Calculations on MoIr5Al4(101) surface in P4/mmm (5.7 Å thin film) with r²SCAN yield an E_vac − EF of 4.15 eV.
With r2SCAN+D3(BJ), we obtain for the (010) surface of NaC (disodium acetylide) in Immm (8.1 Å thin film) a γ_surf of 0.69 J m-2.
Calculations on neutral V_Se (site 1 of 3) in Na4MgSi2Se6 in C2 (supercell size: 26 atoms, reference: pure elements) with PET-OMat-S (machine-learned potential) yield an E_form of 2.50 eV.
With r2SCAN+SOC, we obtain for neutral V_Ag in BaAg2Sn3 in P6/mmm (simulation box of 36 atoms) a D(E) averaged from about 0.4 eV below to about 0.4 eV above EF of 0.374 states/eV per atom.
Calculations on Sc_Ti (10-fold site) in Ti3Cu4 in I4/mmm (on 1 of 15 sublattice sites) with SevenNet-0 (machine-learned potential) yield a ΔE_sub of -0.27 eV.
Calculations on Y3PtAl3Ge2(10-10) surface in P-62m (12.0 Å thin film) with HISS+SOC (remark: doubtful: it includes the strain energy of another functional's geometry) yield a γ_surf of 1.04 J m-2.
With GGA-PBEsol, we obtain for a (100) film of Fe3Pt (about 7 Å thick) a D(E) averaged from about 0.2 eV below to about 0.2 eV above EF of 1.067 states/eV per atom, a spin polarisation in the vicinity of the Fermi level of -56.99 % and a largest on-site spin moment of 2.983 μ_B.
With LDA, we obtain for Bi_Te (site 4 of 4) in ordered Hg0.25Zn0.75Te in R3m (on 1 of 16 sublattice sites) (remark: doubtful: the moment doesn't fit the electron count, so bands are partly filled on this k-mesh) a total magnetic moment per cell of 0.509 μ_B and a largest on-site spin moment of 0.153 μ_B.